Simulation summary

We ran r²SCAN+U on FeSc$_{3}$O$_{6}$ [Pcca] and found that its magnetization M is 0.00 μ_B/atom. We ran r2SCAN on Lu$_{2}$Zn$_{2}$O$_{5}$ [P2/m] and found that its magnetization M is 0.00 μ_B/atom. When CuFeCrO$_{3}$ [P2$_{1}$/m] is calculated with r²SCAN+U (remark: the magnetic order is undecided), the magnetization M is 0.25 μ_B/atom. When Pm$_{3}$TlC [Pm-3m] is calculated with r²SCAN+rVV10 (remark: 4f moments left out), the magnetization M is 0.00 μ_B/atom. When Al$_{2}$Ge [Immm] is calculated with r2SCAN, the magnetization M is 0.00 μ_B/atom. When Cu4MnTiO6 [Cm] is calculated with r²SCAN+U, the magnetization M is 0.00 μ_B/atom. When SnGeSi2 [P63mc] is calculated with r2SCAN, the magnetization M is 0.00 μ_B/atom. We ran r²SCAN+rVV10 on ZrC$_{2}$O$_{6}$ [P-1] and found that its magnetization M is 0.00 μ_B/atom. We ran r2SCAN on Ta$_{2}$BC [Cmcm] and found that its magnetization M is 0.00 μ_B/atom. When La$_{4}$Cu$_{3}$MoO$_{12}$ [P2$_{1}$/m] is calculated with r²SCAN+U (remark: the magnetic order is undecided), the magnetization M is 0.00 μ_B/atom. When CaAgAl [P-6m2] is calculated with r2SCAN, the magnetization M is 0.00 μ_B/atom. We ran r²SCANh on Na$_{2}$HfS$_{3}$ [C2/m] and found that its magnetization M is 0.00 μ_B/atom. We ran r²SCAN+U on NiIn$_{2}$O$_{5}$ [P-1] (remark: the magnetic order is undecided) and found that its magnetization M is 0.00 μ_B/atom. When MoMn$_{3}$As$_{3}$ [Cmcm] is calculated with r²SCAN+rVV10, the magnetization M is 0.00 μ_B/atom. We ran r2SCAN on TiSi$_{2}$N$_{4}$ [Pbca] and found that its magnetization M is 0.00 μ_B/atom. We ran r2SCAN on Ag$_{2}$CuSO$_{3}$F$_{4}$ [P1] (remark: the magnetic order is undecided) and found that its magnetization M is 0.09 μ_B/atom. When AgCu2PO4 [P4/n] is calculated with r²SCAN+rVV10, the magnetization M is 0.00 μ_B/atom. We ran HSE06 on Ba$_{2}$Sr$_{4}$ReTc$_{5}$O$_{18}$ [I4/mmm] and found that its magnetization M is 0.00 μ_B/atom. We ran r2SCAN on Ti7Ge [Ama2] and found that its magnetization M is 0.04 μ_B/atom. When LaY$_{2}$AlO$_{6}$ [Cmc2$_{1}$] is calculated with r2SCAN, the magnetization M is 0.00 μ_B/atom. When HfSn$_{3}$ [Cmmm] is calculated with r2SCAN, the magnetization M is 0.00 μ_B/atom. When LaCu$_{5}$Si [Pnma] is calculated with r2SCAN, the magnetization M is 0.00 μ_B/atom. When Sn5Ge4 [P3] is calculated with r2SCAN, the magnetization M is 0.00 μ_B/atom. We ran HSE06 on Na$_{2}$Bi$_{3}$Sc$_{2}$TiOs$_{3}$O$_{18}$ [P3] and found that its magnetization M is 0.00 μ_B/atom. We ran r²SCAN+rVV10 on Ru$_{2}$Ag$_{3}$As$_{5}$ [C2/m] and found that its magnetization M is 0.00 μ_B/atom. When FeCo4Ir [P-6m2] is calculated with r2SCAN (remark: the magnetic order is undecided), the magnetization M is 0.00 μ_B/atom. When Y2Zn2O5 [P21/c] is calculated with r2SCAN, the magnetization M is 0.00 μ_B/atom. We ran r²SCAN+U+rVV10 on Rb2MnCl4 [I4/mmm] and found that its magnetization M is 0.00 μ_B/atom. We ran r2SCAN on LiSi3N4 [Pbcn] and found that its magnetization M is 0.00 μ_B/atom. We ran optB86b-vdW on Co$_{2}$RhZn$_{2}$ [I4/mmm] and found that its magnetization M is 0.63 μ_B/atom. We ran r2SCAN on K$_{3}$OsNb$_{2}$O$_{6}$(BO$_{3}$)$_{2}$ [Ima2] and found that its magnetization M is 0.00 μ_B/atom. We ran r²SCAN+rVV10 on Hg$_{2}$GeTe$_{4}$ [I-4] and found that its magnetization M is 0.00 μ_B/atom.